Simulation summary

| Formula | System | Functional | Remark | Result |
|---|---|---|---|---|
| wurtzite-type GaN with scandium substituted on 8.33% of the cation sites | (0001) thin film under +2% biaxial strain, one quasirandom Ga44Sc4N48 supercell | r²SCAN+rVV10 | - | ECN(Ga) 4.0; average first-shell bond length of Ga 1.967 angstrom; ECN(Sc) 4.0; average first-shell bond length of Sc 2.084 angstrom; ECN(N) 4.0; average first-shell bond length of N 1.974 angstrom |
| anatase polymorph of TiO2 with 1 O-site vacancy and substitution of 2 Ti by Ga per 12 formula units | most stable of the configurations tested, unstressed C2/m structure | r²SCAN+rVV10 | not checked against measurements | effective co-ordination number of gallium 4.8; maximum displacement of gallium atoms from their ideal sites 0.26 angstrom; maximum displacement of oxygen atoms from their ideal sites 1.21 angstrom |
| zinc blende Ga0.75Sc0.25N doped with 12.5% Gd on the cation sites | fully relaxed, single Ga30Sc12Gd6N48 SQS | r²SCAN+rVV10 | - | ECN(Ga) 4.0; average first-shell bond length of Ga 1.971 angstrom; ECN(Sc) 4.0; average first-shell bond length of Sc 2.080 angstrom; ECN(Gd) 4.0; average first-shell bond length of Gd 2.245 angstrom |
| wurtzite-type GaN with lutetium substituted on 16.7% of the cation sites | (0001) thin film under +3% biaxial strain, one quasirandom Ga40Lu8N48 supercell | r²SCAN+rVV10 | - | ECN(Ga) 4.0; average first-shell bond length of Ga 1.982 angstrom; ECN(Lu) 4.0; average first-shell bond length of Lu 2.190 angstrom; ECN(N) 3.8; average first-shell bond length of N 2.002 angstrom |
| wurtzite GaN with Zn on 12.5% of the cation sites and compensating vacancies on 4.17% of the N sites | stress-free, one quasi-random Ga42Zn6N46 cell | r²SCAN+rVV10 | - | ECN(Ga) 3.9; average first-shell bond length of Ga 1.940 angstrom; ECN(Zn) 3.2; average first-shell bond length of Zn 1.957 angstrom; ECN(N) 4.0; average first-shell bond length of N 1.942 angstrom |
| zinc blende Ga0.75Sc0.25N doped with 16.7% Gd on the cation sites | fully relaxed, single Ga28Sc12Gd8N48 SQS | r²SCAN+rVV10 | - | ECN(Ga) 4.0; average first-shell bond length of Ga 1.975 angstrom; ECN(Sc) 4.0; average first-shell bond length of Sc 2.080 angstrom; ECN(Gd) 4.0; average first-shell bond length of Gd 2.250 angstrom |